With r²SCAN, we obtain for PtPd2Sr2 [Immm, No. 71] a states at the Fermi level of 0.28 per eV per atom. Calculations on Y6Si2SeS3 [C2/m, No. 12] with r²SCAN yield a states at the Fermi level of 0.27 per eV per atom. With r²SCAN, we obtain for Zn2IrLa2 [C2/m, No. 12] a states at the Fermi level of 0.70 per eV per atom. With r2SCAN+rVV10, we obtain for SnHgCu2Te2Se2 [Fmm2, No. 42] a states at the Fermi level of 0.041 per eV per atom. Calculations on Pd4Ba3P4 [Pmmm, No. 47] with r²SCAN yield a states at the Fermi level of 0.29 per eV per atom. With r²SCAN, we obtain for Ni3Sc2Si5 [Cmc21, No. 36] a states at the Fermi level of 0.26 per eV per atom. Calculations on HfAg3Te4 [P-43m, No. 215] with r2SCAN+rVV10 yield a states at the Fermi level of 0.96 per eV per atom. Calculations on Mo2Ir5Pd [Amm2] with r²SCAN yield a states at the Fermi level of 0.65 per eV per atom.